{"compound": "gas-phase dissociative electron attachment e⁻ + GeH2MeCl → GeH2Cl + CH3⁻", "method": "ωB97M-V//ωB97X-D3(BJ)", "remark": "not checked against measurements", "Eth (thermochemical, 0 K) [eV]": 3.31}
{"compound": "gas-phase dissociative ionization e⁻ + Ge(OMe)2 → Ge(OMe)⁺ + OCH3 + 2 e⁻", "method": "CCSD(T)//ωB97X-D3(BJ)", "remark": "not checked against measurements", "Eth (thermochemical, 0 K) [eV]": 10.50}